Simulation summary

At the ωB97M-V/C-PCM//B3LYP-D4 level, the aqueous reaction HBr + Zn(OH)(SH)(H2O)2 → H2S + ZnBr(OH)(H2O)2 (undissociated molecules at 1 mol/L in pure water, no explicit solvent) (remark: checked against only a few measurements) shows a G(products) − G(reactants) at 25 °C of -70.4 kJ mol⁻¹.
According to dielectric-dependent r2SCAN hybrid on r2SCAN geometries, the perfect 0° (screw) dislocation in indium phosphide (F-43m) (Burgers vector 1/2⟨110⟩, line along ⟨110⟩, core structure: glide set, reconstructed with a double period, dipole array with cores 20 Å apart) (remark: not checked against measurements) has a dislocation energy per unit length, including core and elastic contributions of 0.700 eV/Å.
According to DFT (PBEsol), the band of the antisymmetric Ge-Si stretch of SiH bonded to two Ge and Si (mixed with the motion of the slab's own bonds; one mode per cell) at the reacting site after the step SiH2* → SiH* + H* (bridging neighbouring atoms of two dimers in one row (Ge and Ge)) on otherwise clean Si(001)-(2×1) surface (2.4 nm² cell) (remark: not checked against measurements; the product may have lower forms; rough, from few k-points) has an in-plane infrared intensity I<sub>x</sub> + I<sub>y</sub> per cell of 56 km/mol.
At the r2SCAN+rVV10 level, an adsorbed Ru monomer on Au(111) stretched biaxially by 3% (remark: the adatom is metastable, as it's lower once it enters or rearranges the surface) shows a shortest distance to an Au atom at the most stable adsorption site of 2.59 Å, a vertical distance above the outermost atom of the clean surface, at the minimum-energy site of 1.67 Å, a Bader charge at the most stable site of 0.46 e and an absolute value of the Hirshfeld-projected spin moment on the adatom, most stable site of 2.81 μB.
At the HISS level, the point defect Rh<sub>Ga</sub> in CuAu-type As<sub>2</sub>GaIn (net spin 1 μB at charge +1 and 2 μB at charge 0) (remark: the spin is unsure; this method missed its lab check) shows a (+/0) charge transition level above the VBM of 0.18 eV and a (+/0) charge transition level below the CBM of 0.76 eV.
According to PBE0-D3(BJ)//ωB97X-D3(BJ), the reactant adduct in the vapor-phase protolysis step RuF5 + HI → RuF4I + HF (quartet state) (remark: not checked against measurements) has an enthalpy minus the summed enthalpies of the isolated reactants, all at 298 K of -81.8 kJ mol⁻¹.
According to HSE06 hybrid DFT, Fe on Al's site in wurtzite AlN (P63mc) (charge -1, spin 2, about Cs symmetry, nucleus: Al with 4 N at 1.84 to 1.91 Å, 3.09 Å from the atom with the most spin) (remark: the isotropic part lacks core polarization) has a smallest-magnitude principal value of the ²⁷Al hyperfine tensor of 1.17 MHz, an intermediate-magnitude principal value of the ²⁷Al hyperfine tensor of 1.64 MHz and a principal ²⁷Al hyperfine coupling of largest magnitude of 3.28 MHz.
At the r2SCAN meta-GGA level, the 16 O atoms (those within 4 Å of the defect) at an O vacancy with one H 2.1 Å away (charge -1; as H on metal; the missing O was bonded to 2 Ga and 1 Zn; the metals nearest to the vacant site are Ga at 1.6 Å, Zn at 1.9 Å, Ga at 1.9 Å, Ga at 2.7 Å and Zn at 3.4 Å) in amorphous In-Ga-Zn oxide (In:Ga:Zn = 2:1:1) (remark: not checked against measurements; a learned potential made the glass; it may ionize in a larger cell; metals trap two of the electrons, and in HSE06 such forms are almost never as stable as charge +1; without the cell's charged background, about 0.2 eV higher per unit of positive charge) shows an average O 1s XPS binding-energy shift (initial-state approximation, referenced to the same atoms without the defect) of 0.05 eV.
According to r2SCAN meta-GGA, GaP (F-43m) with C on 1.56% of the Ga sites (3.9×10²⁰ cm⁻³) (periodic array of neutral dopants, at the undoped r2SCAN lattice, no spin-orbit coupling) (remark: not checked against measurements) has a doping-induced valence band edge shift (aligned at the host cores) of -0.012 eV, a remaining spectral weight at the top of the valence band of 98 %, a C contribution to the valence band maximum of 0.2 %, a ΔE<sub>C</sub> on doping (host-core aligned) of -0.047 eV, a Bloch character retained by the conduction band edge of 66 % and a C share of the CB edge of 4.4 %.
At the r2SCAN on HSE06 geometries level, the Ga<sub>As</sub>–Zn<sub>Ga</sub> complex in gallium arsenide (charge 0, spin 1/2, about Cs symmetry, nucleus: Ga with 4 As at 2.45 to 2.46 Å, 6.16 Å from the atom with the most spin, mean of 2 alike) (remark: probably depends on the cell's size) shows a Voronoi spin population of the atom of 0.016 electrons.
At the rev-vdW-DF2 on r2SCAN+rVV10 geometries level, one Kr atom on free-standing monolayer h-BN with a 16-atom hole (four rings, fused as in pyrene) whose 10 rim atoms each carry one H (the relaxed defect's two sides differ, and one is called the upper) (remark: r2SCAN+rVV10 missed its lab check on the few such cases measured) shows an adsorption energy (in its physisorption well on the way in from above, negative if bound) of -0.128 eV.
According to r2SCAN+rVV10, a freestanding rutile-type SnO<sub>2</sub> (P42/mnm) nanosheet with (100) faces and a thickness of 6 cation layers (2×1 cell, with 3 HF taken up on each face per 30 Å² cell) (remark: not checked against measurements) has a mean bond distance for surface fluorine with 1 nearest-neighbour cation of 1.97 Å, an average atoms-in-molecules (AIM) charge per surface F atom bonded to 1 cation of -0.75 e, an average net Bader charge of surface FH not coordinated to any cation of 0.00 e, an average metal–oxygen bond distance for surface O bonded to 3 cations of 2.05 Å, an average Bader charge of 3-fold coordinated surface O of -1.30 e and an average M–OH bond length for surface OH coordinated to 2 cations of 2.07 Å.
At the HSE06 ΔSCF on r2SCAN geometries level, a Ga atom (neighbours O at 1.85, 1.87 and 1.88 Å; H at 1.60 Å; nearest metal Ga at 3.06 Å; 1.6 Å from the defect) at an O vacancy holding one H (charge +1; as H on metal; the missing O was bonded to 1 In and 2 Ga; nearest metals Ga at 1.8 Å, Ga at 1.9 Å, In at 2.1 Å, Ga at 3.0 Å and Ga at 3.3 Å) in amorphous indium gallium oxide with an atomic In:Ga ratio of 1:2 (remark: not checked against measurements; a learned potential made the glass; without the cell's charged background, about 0.2 eV higher per unit of positive charge) shows a Ga 2p XPS binding energy shift vs. the mean over Ga atoms in the defect-free film of 0.30 eV.
According to optB86b-vdW on r2SCAN geometries, the point defect Ti<sub>Al</sub> in platinum dialuminide (Fm-3m) (remark: not checked against measurements) has a Ti impurity formation energy, referenced to bulk Ti and bulk Al of 0.51 eV.
At the RPBE//rev-vdW-DF2 level, AlH(CH<sub>3</sub>)<sub>2</sub>* → Al(CH<sub>3</sub>)<sub>2</sub>* + H* on Al<sub>3</sub>Sc(111) (Al/Sc-terminated) with 2.5 nm⁻² of preadsorbed acetylacetonate (2.03 nm² cell, acac: acetylacetonate) (remark: the layer rearranges into a higher form than its reference, and a lower one may exist; the top lies below the separated reactants or products) shows an E<sub>a</sub> from the adsorbed reactant of -0.37 eV, a reverse barrier referenced to the products adsorbed separately of 0.30 eV and a transition-state energy referenced to the vapour-phase reactant of -1.03 eV.
At the HSE06-D3//r2SCAN+rVV10 level, Hf(NEtMe)4 adsorbed on hydroxylated wurtzite ZnO(0001), with 5.6 bridging OH per nm² (coverage 0.69 per nm², intact) (remark: not checked against measurements; the slab has an unscreened polarization field; a bond of the surface opens) shows an adsorption energy E<sub>ads</sub> (negative = exothermic) of -2.86 eV.